HfZr₂NbS₈ in I4/mmm, #139
functional: AM05
DOS within ~0.4 eV of EF: 0.573 states/eV per atom

C₁₀H₁₀F₂CdN₆O₂ in P1̄, #2
functional: vdW-DF2
remark: doubtful
electron effective mass: 3.45 m_0

MnPdNi₄ in F4̄3m, #216, moments aligned in the same direction
functional: DFT (PBEsol)
a-axis lattice constant: 6.548 Å
density ρ: 9.371 g/cm³
mean nearest-neighbor separation: 2.447 Å

Cr3Ge in Fm-3m, -1% biaxial strain in the (111) plane
functional: PET-OMat-S (machine-learned potential)
mean atomic volume: 13 Å³ per atom

Sr₂LiZn₂Sb₃ in P6₃/mmc, #194, at 0.5 GPa
functional: r2SCAN meta-GGA
a-axis lattice constant: 4.603 Å
c lattice constant: 23.80 Å
density ρ: 5.156 g/cm³
mean nearest-neighbor separation: 2.874 Å
average nearest-neighbor distance at the 3-coordinate Li site: 2.658 Å

TiSn₂SSe₅ in P3m1, #156
functional: evGW0@r2SCAN
calculated Eg: 1.2 eV

Al2Si2O7 in P21/m
functional: DFT (PBEsol)
electron effective mass: 0.42 m_0

ZrRh₆Au₂ in Immm, #71
functional: r2SCAN meta-GGA
mean atomic volume: 15 Å³ per atom

NpCl3 in P63/m
functional: DFT (PBEsol)
c44: 30.10 GPa
maximum spin magnetic moment on a single atom: 3.929 μB
Poisson's ratio (Hill): 0.268
longitudinal wave speed cL in a polycrystal: 3.392 km/s
polycrystalline transverse sound velocity: 1.909 km/s
ΘD (elastic): 218.9 K

Hf₃IrAu₂Al₃ in P6̄2m, #189, at 12 GPa
functional: PET-OMat-S (machine-learned potential)
mean atomic volume: 17 Å³ per atom

Pd₅GeP in P4/mmm, #123
functional: r2SCAN meta-GGA
DOS within ~0.2 eV of EF: 0.432 states/eV per atom
Voigt–Reuss–Hill shear modulus: 48.80 GPa
Young's modulus (Voigt–Reuss–Hill average): 134.1 GPa
c11: 233.0 GPa
c12: 177.6 GPa
c13: 132.6 GPa

Ta₂W₅ in C2/m, #12, biaxial ε∥ = +1%, (001) plane
functional: CHGNet 0.3.0 (machine-learned potential)
mean atomic volume: 17 Å³ per atom

Ti₃Nb₃Ir₂ in Pmm2, #25
functional: PET-OMat-S (machine-learned potential)
mean atomic volume: 17 Å³ per atom

BeCuGaSe3 in Cc, -1% biaxial strain in the (001) plane
functional: DFT (PBEsol)
mean atomic volume: 20 Å³ per atom

In₂SSe₂ in P3̄m1, #164
functional: TM
remark: doubtful: it includes the strain energy of another functional's geometry
formation energy from the elements: -0.6 eV atom⁻¹

C₂₃H₁₂F₃NO₆S₄ in P1̄, #2, at 2 GPa
functional: RS-DDH
calculated minimum direct band gap: 2.211 eV

CaGeTe₂ in P4/mmm, #123
functional: PET-OMAD-S (machine-learned potential)
total energy with respect to the R3̄m-ordered phase: -23.55 meV per atom

HfCdGa₂ in P4/mmm, #123
functional: r2SCAN meta-GGA
DOS within ~0.2 eV of EF: 0.308 states/eV per atom
⟨vF⟩: 7.947 10⁵ m/s
Voigt–Reuss–Hill shear modulus: 50.82 GPa
Young's modulus (Voigt–Reuss–Hill average): 131.5 GPa
c11: 166.4 GPa
c12: 78.79 GPa

Al₅PAs₂Sb₂ in I4̄m2, #119, using the Ga₅PAs₂Sb₂ cell parameters
functional: WC
orientationally averaged effective hole mass (harmonic average): 0.224 m_0

Mg₄Pt₂GaSn in P6̄m2, #187
functional: LAK
DOS within ~0.2 eV of EF: 0.160 states/eV per atom

RbTlZn₂P₂ in P3̄m1, #164
functional: HSE06 hybrid DFT
calculated Eg: 1.1 eV

ordered GaAs₀.₂Sb₀.₈ in I4̄, #82
functional: MACE-MPA-0 (machine-learned potential)
mean atomic volume: 29 Å³ per atom

Sn₃Hg₃Se₂Te₄ in Cm, #8
functional: DFT (PBEsol)
mean atomic volume: 27 Å³ per atom

tetragonal CaTiO₃, -0.75% axial strain in the [110] direction
functional: SOGGA11
elastic strain energy: 0.688 meV per atom
uniaxial stress (tension positive): -1.918 GPa